Formula; Case; Functional; Highest occupied orbital energy (0.9 Å apart) [eV]; Highest occupied orbital energy (1 Å apart) [eV]; Highest occupied orbital energy (1.1 Å apart) [eV]; Highest occupied orbital energy (1.2 Å apart) [eV]; Highest occupied orbital energy (1.3 Å apart) [eV]; Highest occupied orbital energy (1.4 Å apart) [eV]
an isolated pair of neutral Pd and Ta atoms; lowest electronic state found; scalar-relativistic r2SCAN; -4.18; -4.44; -4.31; -4.01; -3.65; -3.69